DFT results

formula & space group & method & result \\
\hline
Ag2TiSe3 & Imm2, no. 44 & HSE06 & computed band gap 1.6 eV \\
ordered Ca3Mg0.5Cd1.5Al & I4mm, no. 107 & PBEsol & density of states within about 0.4 eV of the Fermi level 0.608 states/eV per atom \\